{"compound": "Ga2Al2BAs5", "space_group": "R3m, No. 160", "system": "ε_biax = +1.5% in the (10-10) plane", "method": "GGA-PBEsol", "E_strain [meV atom⁻¹]": 4.594, "average in-plane stress (σxx + σyy)/2 (tensile > 0) [GPa]": 2.300}
{"compound": "calcium tungstate", "space_group": "P2/c, No. 13", "system": "ε_biax = +0.8% in the (100) plane", "method": "PET-MAD-S 1.6 (machine-learned potential)", "E_strain [meV atom⁻¹]": 0.811, "average in-plane stress (σxx + σyy)/2 (tensile > 0) [GPa]": 1.327}
{"compound": "ordered Ge0.25Si0.75", "space_group": "P-6m2, No. 187", "system": "-3% equibiaxial strain in (0001), other strain components zero", "method": "Tersoff (force field)", "E_strain [meV atom⁻¹]": 28.48, "average in-plane stress (σxx + σyy)/2 (tensile > 0) [GPa]": -7.831}
{"compound": "Ga3Al2BAs6", "space_group": "P3m1, No. 156", "system": "ε_biax = +0.8% in the (0001) plane", "method": "r2SCAN meta-GGA", "E_strain [meV atom⁻¹]": 1.484, "average in-plane stress (σxx + σyy)/2 (tensile > 0) [GPa]": 1.377}
{"compound": "ordered Cs0.25Rb0.25Li0.5I", "space_group": "Imm2, No. 44", "system": "ε_biax = -1% in the (100) plane", "method": "GGA-PBEsol", "E_strain [meV atom⁻¹]": 0.572, "average in-plane stress (σxx + σyy)/2 (tensile > 0) [GPa]": -0.233}
{"compound": "Cs2GeP2", "space_group": "Ibam, No. 72", "system": "ε_biax = -2.4% in the (100) plane", "method": "r2SCAN+SOC", "E_strain [meV atom⁻¹]": 7.181, "average in-plane stress (σxx + σyy)/2 (tensile > 0) [GPa]": -1.409}
{"compound": "KCaBiI6", "space_group": "P312, No. 149", "system": "ε_biax = +1.6% in the (0001) plane", "method": "GGA-PBEsol", "E_strain [meV atom⁻¹]": 1.583, "average in-plane stress (σxx + σyy)/2 (tensile > 0) [GPa]": 0.353}
{"compound": "BaSrTe2", "space_group": "R-3m", "system": "+3% uniaxial strain along [11-20], other dimensions held", "method": "r2SCAN meta-GGA", "E_strain [meV atom⁻¹]": 6.211, "uniaxial stress (+ tensile, − compressive) [GPa]": 1.582}
{"compound": "rhombohedral tungsten disulfide", "system": "[11-20]–[1-100] shear strain: +1.2%", "method": "GFN1-xTB (tight binding)", "E_strain [meV atom⁻¹]": 0.641, "shear stress σs [GPa]": 1.008}
{"compound": "Lu2BiSbO6", "space_group": "R3", "system": "+1% biaxial strain in the (0001) plane", "method": "MS-B86bl", "remark": "doubtful", "E_strain [meV atom⁻¹]": 1.925, "average in-plane stress (σxx + σyy)/2 (tensile > 0) [GPa]": 1.959}
{"compound": "ordered Zn0.5Hg0.5Se", "space_group": "Cm, No. 8", "system": "uniaxially strained by +2% along [001], zero transverse strain", "method": "r2SCAN meta-GGA", "E_strain [meV atom⁻¹]": 2.694, "uniaxial stress (+ tensile, − compressive) [GPa]": 1.645}
{"compound": "WGe2", "space_group": "I4/mmm", "system": "+2% biaxial strain in the (001) plane", "method": "SevenNet-l3i5 (machine-learned potential)", "E_strain [meV atom⁻¹]": 12.30, "average in-plane stress (σxx + σyy)/2 (tensile > 0) [GPa]": 6.165}